With ωB97M-V//r²SCAN+rVV10, we obtain for AlCl3 on amorphous Al2O3 with fluorine at 7.2 per nm² (associative (non-dissociative) adsorption at 0.90 nm⁻²) (remark: not checked against measurements; one small patch, and a learned potential made the glass; the surface is metastable, as it has a lower form; a bond of the surface opens) an E_ads (vs. ½ Al2Cl6) of -1.28 eV. Calculations on AlMe2Cl adsorbed on a free monolayer of WS2 (associative (non-dissociative) adsorption at 0.72 nm⁻²) with r²SCAN+rVV10 (remark: not checked against measurements) yield an adsorption energy relative to half a free dimethylaluminum chloride molecule, [AlMe2Cl]2 of 0.17 eV. With rev-vdW-DF2//r²SCAN+rVV10, we obtain for the reaction GaCl(g) → GaCl* (adsorption of a growth species) on H-covered GaN(0001) (H on three top atoms in four, 1.05 nm² cell) (remark: not checked against measurements) an energy of the adsorbed system relative to the separated surface and adsorbate of -1.60 eV. With HSE06-D3//r²SCAN+rVV10, we obtain for AlCl3 on the clean bixbyite Y2O3(111) surface (associative (non-dissociative) adsorption at 0.52 nm⁻²) (remark: not checked against measurements; at best metastable, as a reacted form is lower in r2SCAN+rVV10) an E_ads (vs. ½ Al2Cl6) of -3.63 eV.